RPBE predicts that an isolated Ag adatom on the bare NiAl(110) surface (unreacted with the surface) (remark: the same calculation in r2SCAN+rVV10 missed its lab check) has an adatom binding energy E$_{b}$, free-atom reference (positive = bound) of 1.97 eV.

optB88-vdW on rev-vdW-DF2 geometries predicts that an ordered monolayer of the phosphonic acid C11H25O3P (R-PO(OH)2 → RPO3H* + ½ H2, R = undecyl) on adsorbate-free Cu(111) surface (3.64 molecules/nm², 1 per cell) (remark: not checked against measurements) has a grafting energy per molecule from the vapour onto the ungrafted surface (favourable when negative) of -2.63 eV.